Crystal	Space group	Case	Functional	Remark	Result
NbSe2ICl	P-1	-	r2SCAN+rVV10	-	calculated least direct gap 1.28 eV; calculated band gap with spin-orbit coupling 1.13 eV
CaBa5Te6	C2/m	(010) facet, terminated by 2 Ba, with 2 Te beneath, from the bulk band edges	HSE06	-	ionization energy 4.55 eV
C16H10Cl4O6Zn	P-1	F on O's site, site 2i at 0.03 0.97 0.68	HSE06	further charges may be stable	transition level above valence band (+1/-1) 1.70 eV; transition level below conduction band (+1/-1) 2.59 eV
GaTa3C2	P63/mmc	rhodium dissolved at low concentration	r2SCAN	it replaces Ga; with a chemical potential of -0.29 eV for the replaced atom	heat of solution from its element 0.65 eV
Ga4HgSb4Te	R3m	Sb_Te defect, growth conditions most conducive to defect formation	r2SCAN+rVV10 with HSE06 band edges	-	formation energy with Fermi level at valence band top (charge 0) 0.74 eV; formation energy with Fermi level at valence band top (charge -1) 0.76 eV
Ta3Co5B2	P4/mbm	(001) surface, ending in 5 Co over Ta3B2 and, on the other side, ending in Ta3B2 over 5 Co	r2SCAN	-	mean surface energy 3.46 J/m²; mean tensile surface stress averaged over directions 3.8 N/m
ZnSn0.25Si0.75P2	I-42d	randomly substituted solid solution	r2SCAN	-	volume 19.8 Å³/atom
C49-TiSi2	-	(001) facet, TiSi2-terminated, with TiSi2 beneath	r2SCAN	-	outer atoms move out from slab middle (Ti) -0.10 Å
TiSc2CaO6	R3	H_i defect	HSE06	-	transition level above valence band (+1/0) 4.17 eV; transition level below conduction band (+1/0) 1.03 eV; transition level above valence band (0/-1) 4.46 eV; transition level below conduction band (0/-1) 0.74 eV
Sn4Zn3BaO12	Im-3	V_Zn defect, growth conditions most conducive to defect formation	r2SCAN with HSE06 band edges	-	formation energy with Fermi level at valence band top (charge +2) 2.37 eV; formation energy with Fermi level at valence band top (charge -1) 5.52 eV; formation energy with Fermi level at valence band top (charge -2) 6.79 eV
LaC6N9	Cmcm	(001) facet, N-terminated, with 2 C beneath	r2SCAN	-	outer atoms move out from slab middle (N) -0.37 Å
Li3Al2	R-3m	(01-12) surface, ending in Li over Li and Al	r2SCAN	-	work function 2.95 eV
SnNi2Tb2	P4/mbm	(201) facet, Ni-terminated, with Tb beneath	r2SCAN	-	surface energy 1.15 J/m2
Y2ZnS4	Pnma	(121) surface, ending in S over 2 S, from the bulk band edges	r2SCAN	-	ionization energy 6.42 eV
Mg3Si6P8	P4332	H_i defect	HSE06	-	transition level above valence band (+1/-1) 1.85 eV; transition level below conduction band (+1/-1) 0.84 eV
beta-ZrBaF6	-	O_F defect, Wyck. pos. 8m, x/a = 0, y/b = 0.07, z/c = 0.16	HSE06	further charges may be stable	transition level above valence band (+3/+1) 1.25 eV; transition level below conduction band (+3/+1) 7.47 eV; transition level above valence band (+1/0) 2.53 eV; transition level below conduction band (+1/0) 6.19 eV; transition level above valence band (0/-1) 3.56 eV; transition level below conduction band (0/-1) 5.15 eV
Ta3N5	Cmcm	Ru_Ta defect, 8f site at (0, 0.13, 0.56), in equilibrium with the host's decomposition products	r2SCAN with HSE06 band edges	-	formation energy with Fermi level at valence band top (charge -3) 9.48 eV
orthorhombic Zn2BaAs2	-	Zn_As defect, 4c site (0.48, 0.25, 0.66), most favorable growth conditions for this defect	r2SCAN with HSE06 band edges	further charges may be stable	formation energy with Fermi level at valence band top (charge 0) 1.62 eV; formation energy with Fermi level at valence band top (charge -1) 1.86 eV; formation energy with Fermi level at valence band top (charge -2) 2.79 eV; formation energy with Fermi level at valence band top (charge -3) 4.10 eV
monoclinic HfO2	P21/c	W on Hf's site next to interstitial O	HSE06	W_Hf–O_i(-2) is lower with its parts further apart	transition level above valence band (-1/-2) 4.42 eV; transition level below conduction band (-1/-2) 1.27 eV
huntite CaMg3C4O12	-	Mn_Mg defect, growth conditions most conducive to defect formation	r2SCAN with HSE06 band edges	-	formation energy with Fermi level in mid gap 0.02 eV
V2Mg3O8	Cmce	(110) facet, O-terminated, with a half layer of O and MgVO beneath	r2SCAN	-	filled surface states above valence top 0.79 eV; tensile surface stress averaged over directions 0.3 N/m
NdCuS2	P21/c	interstitial H	r2SCAN with HSE06 band edges	-	emission width at 300 K (hole capture at charge -1) 0.30 eV
Ga2MnBa4S6F4	Cmce	(001) facet, terminated by a half layer of F, with Ga beneath, from the bulk band edges	r2SCAN	-	ionization energy 5.19 eV
monoclinic Pt3Si	-	(001) facet, Pt-terminated, with Si beneath	r2SCAN	-	work function 4.93 eV